## Ba$_2$Mg$_2$Zn$_2$B$_3$As$_4$N$_3$ in P321
DFT-r2SCAN results
magnetization M: 0.0 Bohr magnetons per atom

## Sc$_2$Hf$_5$Nb$_3$C$_{10}$ in P2$_1$/m, (301) surface plane
DFT-r2SCAN results
WF: 3.9 eV

## La$_2$Ir in R-3m
DFT-r2SCAN results
remark: the magnetic order is undecided
magnetization M: 0.1 Bohr magnetons per atom

## Hf$_5$AgSn$_3$ in P6$_3$/mcm
DFT-r2SCAN results
atomic volume: 21 Å³/atom

## Mn3B4 in Immm
DFT-r2SCAN results
bulk modulus B: 242 GPa

## InBrCl$_2$ in Fddd
r2SCAN+rVV10 results
electron DOS mass: 0.47 m₀
DOS effective mass m$_d$* for holes: 2.32 m₀
smallest splitting between the lowest and next conduction bands near the conduction band minimum: 0.31 eV
m*$_e$ along the lightest axis: 0.39 m₀
m*$_e$ along the heaviest axis: 0.56 m₀
splitting between the spin-up and spin-down conduction band minima: 0.00 eV

## GaAlGe$_5$O$_{13}$ in P-1
r2SCAN+rVV10 results
magnetization M: 0.0 Bohr magnetons per atom

## LiBeGa4SbAs4 in I-4
HSEsol results
magnetization M: 0.0 Bohr magnetons per atom

## HfNi in Pnma, (102) surface plane, spin-paired calculation
DFT-r2SCAN results
γ$_{surf}$: 2.1 J/m2

## Ba$_2$La$_2$Cu$_5$Au in P-3m1, compare: mixture
RPBE against the same mixture relaxed again results
energy above the competing-phase mixture (RPBE): 34 meV/atom

## PbTiSnO6 in P-1
r2SCAN+rVV10 results
density ρ: 7.31 g/cm³
energy relative to competing phases: 23 meV/atom
cohesive energy (E$_{coh}$): 5.27 eV/atom

## YPt$_8$Cu$_4$ in I4/mmm
DFT-r2SCAN results
atomic volume: 15 Å³/atom

## Ir$_2$SiO$_5$ in P-1
DFT-HSE06 results
calculated band-gap energy: 2.5 eV

## Rb$_2$BeGeTe$_2$Se$_2$ in C2/c
r2SCAN+rVV10 results
E$_f$: -0.8 eV/atom

## Zr$_2$VAl$_3$ in Cmcm, (111) surface plane
DFT-r2SCAN results
γ$_{surf}$: 2.0 J/m2

## Cs$_4$Bi$_2$O$_5$ in Cmcm
r2SCAN+rVV10 results
calculated band-gap energy: 2.9 eV